First-principles data

- silanol-terminated SiO₂(101) in the α-cristobalite structure, α_OH = 4.9 OH/nm² (single silanols only), reaction O-SiMe3* + MoO2Cl2 → O-MoO2Cl* + SiMe3Cl (inhibitor's displacement; following O-H* + SiMe3(NMe2) → O-SiMe3* + HNMe2; the grafted Si is bonded to one O of the surface), surface supercell of 1.63 nm²: transition-state theory on HSE06-D3(BJ)//r²SCAN+rVV10 (remark: not checked against measurements) log10 k_ads→TS (k in s⁻¹) at 300 °C -7.9, log10 k_ads→TS (k in s⁻¹) at 400 °C -5.1
- SiH(CH3)2 adsorbed on Ru(0001): rev-vdW-DF2 net atoms-in-molecules (AIM) charge of the adsorbate 0.21 e, adsorbate-induced work function change, one adsorbate per 1.02 nm² -0.67 eV, harmonic ν_max of the adsorbate 3020 cm^-1
- AlAs (space group F-43m), inclusion of four hexagonally stacked layers on (111), both faces together, repeated every 53 Å: r²SCAN (remark: not checked against measurements; a shift away from the gap comes only from the repetition) calculated band-gap shrinkage 0.012 eV, valence-band offset relative to the perfect crystal (positive when the edge is higher) 0.050 eV, CBM shift relative to the perfect crystal 0.038 eV
- H⁺ bonded to N at the 180° (213̄0) domain wall in wurtzite AlN, IDB* structure, kink-kink separation 2.5 cells, kink-mediated wall motion using the existing kinks, defect charge state q = +1, areal density 1/(82 Å²) on the wall: PBEsol on r²SCAN+rVV10 geometries (remark: not checked against measurements; the defect partly reverses its neighbours; uncorrected for its images' field, which can attract the wall) domain-wall step barrier through the defect, easier direction 0.741 eV, energy barrier for the domain wall to step through the defect in the harder direction 0.746 eV, overall barrier to wall passage through the defect, lower-barrier direction 1.511 eV, highest overall energy barrier for domain-wall motion past the defect in the harder direction 1.600 eV
- HCOO adsorbed on Mo(110) precovered with 2.7 CH2CHCH2 per nm², 1.12 nm² cell: RPBE//rev-vdW-DF2 (remark: the same calculation in rev-vdW-DF2 missed its lab check on clean surfaces) formation energy w.r.t. H₂O(g) + CH₄(g) + H₂(g) 1.16 eV, change in adsorption energy relative to the clean surface (positive = weaker binding) 0.18 eV
- InP, complex formed by interstitial hydrogen and boron on the indium site, most stable geometry for each charge state: HSE06 relaxation volume in charge state -1 with the Fermi level at the valence band maximum -25.4 Å³, defect relaxation volume in charge state -1 at E_F = E_CBM -39.6 Å³, gradient of formation energy against tensile biaxial strain, (001) plane, charge -1, p-type limit (E_F at VBM) 102 meV/%, lowest slope of formation energy vs. tensile strain among defect orientations, uniaxial stress along [110], charge -1, Fermi level at the valence band maximum 15 meV/%, maximum strain derivative of the defect formation energy over orientations, uniaxial tension along [110], charge state -1, Fermi level at the VBM 86 meV/%
- Ni₂Al₃ (space group P3̄m1), vacancy-mediated Ni self-diffusion jump, 2.72 Å hop along (0.33, 0.67, -0.29) in fractional coordinates: RPBE (remark: not checked against measurements) migration barrier 2.42 eV
- bcc W(100) roughened by 0.25 monolayer of its own atoms on random lattice sites, 2-sample average, 161 Å² lateral cell: LAK + Boltzmann transport (remark: the same calculation in r2SCAN missed its lab check; the bare face reconstructs in this cell) 1 − p, with p the Fuchs specularity parameter (0 for specular reflection) 0.862, slope of film resistivity versus inverse thickness per surface, thick-film limit 19.77 μΩ cm nm
- clean Rh(111), surface Rh atom (bonded to 9 Rh, and to O and Ru of the adsorbate; 0.1 Å above the adsorbate-free surface's top heavy atom) beside reacted RuO4 (split into O3Ru (on Rh) and O (on Rh)), adsorbate coverage of 1.01 per nm²: PBEsol ΔSCF on r²SCAN+rVV10 geometries (remark: its lab check passed, but had no case like this; other products may be lower) BE(Rh 3d5/2) relative to the Fermi edge with single-line experimental calibration 307.19 eV, ΔE_B(Rh 3d5/2) relative to the substrate line -0.03 eV
- β-Ga2O3 (space group C2/m), Si on Ga's site next to a vacancy of Ga, charge -1, spin 1/2, on the Ga site with 4 O at a mean 1.84 Å and the Ga site with 4 O at a mean 1.84 Å, about Cs symmetry, nucleus: O with 3 Ga at 1.84 to 1.95 Å, 2.47 Å from the atom with the most spin: DD-PBE0 on HSE06 geometries (remark: this charge is never the stable one) ¹⁷O A_iso -10.8 MHz, ¹⁷O dipolar hyperfine coupling T (A∥ = a_iso + 2T) -8.10 MHz, ¹⁷O NQCC 5.79 MHz, site spin magnetisation (Voronoi-cell integration) 0.043 electrons
- YNi₄Si (space group Cmmm), orientation average, monocrystalline, completely diffuse surface scattering, lattice constant a < b: PBEsol + a Boltzmann size-effect model (remark: not checked against measurements; its bulk resistivity comes from a calculation that missed its lab check) thin-film resistivity at 295 K and 5 nm thickness 26.1 μΩ-cm, thin-film resistivity at 295 K and 10 nm thickness 20.5 μΩ-cm, thin-film resistivity at 295 K and 20 nm thickness 17.6 μΩ-cm, thin-film resistivity at 295 K and 50 nm thickness 15.9 μΩ-cm
- a-Si₃N₄ slab terminated by NH₂ (4.3 nm⁻²) and NH (4.3 nm⁻²), MoO2Cl2 adsorbed on a full inhibitor layer of benzotriazole (bound by benzotriazole + NH2* → C6H4N3* + NH3; 3.4 per nm²), 1.16 nm² supercell, gas pressure 10 Pa: transition-state theory on rev-vdW-DF2//r²SCAN+rVV10 (remark: not checked against measurements; one patch of a glass that a learned potential made; the slab has a lower form; with estimated vibrations) log10 of the equilibrium fractional coverage by the intact molecule at 400 °C, ignoring reactions -9.2
- fluorine-on-oxygen substitutional defect in InGaZnO₄ (amorphous), at an O site originally bonded to Ga at 1.93 Å, Zn at 1.95 Å, Ga at 1.97 Å: DD-PBE0 (remark: a learned potential made the glass; not checked against measurements; one site in one model) energy change on filling the oxygen vacancy from ½F₂ (charge 0 before and +1 after, Fermi level at the conduction band edge, negative if favourable) -4.78 eV, energy change on filling the oxygen vacancy from ½F₂ (charge +2 before and +1 after, Fermi level at the conduction band edge, negative if favourable) -4.41 eV
- GaAs, phosphorus on the gallium site, spin magnetic moments of 1 and 0 μB in charge states +1 and 0, respectively, metastable in charge state 0: DD-r²SCAN (remark: the same atoms are lower as another defect; such values missed their lab check) vertical emission energy for radiative capture of an electron by the defect in charge state +1 0.25 eV, vertical electron photoionization energy of the defect in charge state 0 0.52 eV, vertical emission energy for radiative hole capture at charge state 0 0.83 eV, vertical absorption energy for exciting a valence band electron to the defect at charge +1 1.10 eV
- a shorted capacitor of polar (Pca21) Hf0.5Zr0.5O2 (001) between W(110) electrodes, 8 cation planes thick, ordered alloy, bcc W strained to fit the film, abrupt single-domain model, polarization counted from cubic fluorite, with W in place of all the outermost cations and 1 O added for each outermost cation at its top interface, at the top electrode: PBEsol with a finer k-mesh on r²SCAN+rVV10 geometries (remark: the same calculation in r2SCAN+rVV10 missed its lab check; includes any change in the interface's bonding) ΔΦ_B for electrons (P away from electrode − P toward electrode) 0.85 eV
- amorphous Al2O3 with 7.2 OH per nm², HfCl4 adsorbed on a full inhibitor layer of bis(dimethylamino)dimethylsilane (bound by SiMe2(NMe2)2 + H* → SiC4H12N* + C2H7N; 1.8 per nm²), less one molecule per cell,, 1.11 nm² cell: transition-state theory on r²SCAN+rVV10 (remark: not checked against measurements; one patch of a glass that a learned potential made; the slab has a lower form; with estimated vibrations) Arrhenius E_des for intact molecular desorption at 250 °C 2.59 eV, lg(A/s⁻¹) for desorption of the undissociated molecule, T = 250 °C 17.0, log10 of the molecular desorption rate constant in s⁻¹ at 150 °C -13.8, log10 of the molecular desorption rate constant in s⁻¹ at 250 °C -7.9, log10 of the molecular desorption rate constant in s⁻¹ at 350 °C -3.9